## As1 P1 Pd1 in Cc, temperature: 300
DFT-r2SCAN results
lattice thermal conductivity along the most conductive direction at room temperature (BTE, r2SCAN): 38.22 W m⁻¹ K⁻¹
isotropic average of the lattice thermal conductivity tensor at room temperature without isotopic disorder (phonon Boltzmann equation, r2SCAN meta-GGA): 31.15 W m⁻¹ K⁻¹
relative weight of four-phonon processes in the scattering of heat-conducting phonons at room temperature (r2SCAN Boltzmann transport): 11.0 %
phonon mean free path at 50% cumulative lattice thermal conductivity at room temperature (BTE, r2SCAN): 142.0 nm
lattice thermal conductivity along the a axis at room temperature from the Boltzmann transport equation with r2SCAN: 23.29 W m⁻¹ K⁻¹
lattice contribution to the thermal conductivity along b at room temperature (Boltzmann transport, r2SCAN meta-GGA): 34.23 W m⁻¹ K⁻¹

## H1 La1 Si1 Zn1 in P3m1
DFT-HSE06 results
magnetization M: 0.00 Bohr magnetons per atom

## Cu1 Nb1 Rb2 Te4 in Fddd
DFT-r2SCAN results
ε_elec from r2SCAN: 6.48

## O7 Pb1 Ti3 in Cm
DFT-HSE06 results
remark: without LO-TO splitting
highest-frequency Γ mode without LO–TO splitting: 862 cm⁻¹

## Ba8 Ga2 Mg2 O30 Os1 Sr2 Ta2 W3 in Immm
r2SCAN+U results
high-frequency dielectric constant: 6.43
lowest optical phonon frequency: 62 cm⁻¹
maximum phonon frequency ω_max at Γ (with NAC): 821 cm⁻¹
maximum principal value of the tungsten Born effective charge tensor: 17.24 e
maximum refractive index n over all polarization directions: 3.00

## As1 Ca1 Li1 O4(11-20) slab in P31c
DFT-r2SCAN results
E_surf: 0.96 J m-2

## Ga1 N1(1 1 1) slab in Pm-3n
DFT-r2SCAN results
E_surf: 1.34 J m-2

## Ba4 O12 Sn1 Ti2 Zr1 in P6_3mc
DFT-HSE06 results
calculated smallest direct band-gap energy Eg,dir: 4.22 eV
ρ_calc: 6.24 g/cm³

## B2 Ba1 Ru2 in I4/mmm
DFT-r2SCAN results
formation energy from the elements: -0.36 eV per atom

## CaC2-type BaC2
DFT-HSE06 results
calculated electronic band gap: 2.82 eV

## Ag1 Al1 Be3 O5 in R-3m, temperature: 300
DFT-HSE06 results
four-phonon scattering fraction for heat-carrying phonons at room temperature (BTE, HSE06): 6.0 %
MFP below which phonons contribute 50% of κ_lat at room temperature (HSE06, BTE): 38.5 nm

## Ag7 Ba2 in Cmcm
DFT-r2SCAN results
middle principal plasma frequency normalised by the highest: 0.91
total solar absorptance of a smooth, flat surface: 34 %
−ε1/ε2 at 1064 nm: 0.71
reflectance (1064 nm): 73 %
reflectance difference between polarizations at 1064 nm: 8 points

## NiF2 in Pbcn
DFT-HSE06 results
full-QHA orientation-averaged linear expansion coefficient αL at room temperature with the HSE06 hybrid functional: 11.1 ppm/°C
HSE06 share of the thermal expansion from γ > 0 modes offset by γ < 0 modes at room temperature: 1 %
minimum linear thermal expansion coefficient over all directions at room temperature (HSE06): 8.2 ppm/°C
max. CLTE in any direction (300 K, HSE06): 13.2 ppm/°C
HSE06 spread in linear thermal expansivity among the three crystal axes at room temperature: 5.0 ppm/°C
experiment: NiF2 (rutile, P42/mnm): linear thermal expansion coefficient = 7.2 10⁻⁶/K (in the basal plane, 298 K)

## Ge7 P16 Se7(0 0 1) slab in Pm
r2SCAN+rVV10 results
E_surf: 0.21 J m-2

## AuMo3Te3 in P63/m, (12-30) surface
r2SCAN+rVV10 results
remark: perhaps lowered by a distortion
E_surf: 0.36 J m-2

## orthorhombic NiGe
DFT-r2SCAN results
rms Fermi velocity: 7.02 10⁵ m/s
a-axis plasma frequency: 5.23 eV
plasma frequency along the b axis: 5.48 eV
plasma frequency ωp along c: 4.77 eV